Computed values

TiFe2Al5 (I4/mmm), (100) surface, 3.9 Å film
functional: r2SCAN meta-GGA
spin polarisation near the Fermi level: 3.11 %
largest spin moment on one atom: 2.696 μB

ErCuSi (P6_3/mmc), substitutional Lu on the Er site, 1 of 8 replaced
functional: HSEsol
spin polarisation near the Fermi level: 17.39 %
net spin moment of the cell: 21.33 μB
largest spin moment on one atom: 3.033 μB

Pt2Ni3Cu5 (P-6m2), substitutional Au on the Pt site, Au doping level: 25%
functional: HSE06 hybrid DFT
remark: doubtful
spin polarisation near the Fermi level: 5.08 %

MgCe (Pm-3m)
functional: HSE06 hybrid DFT
remark: doubtful
spin polarisation near the Fermi level: 70.58 %
largest spin moment on one atom: 0.452 μB
lab value: ordered moment = 1.85 μB (CsCl type, for Ce, 4.2 K)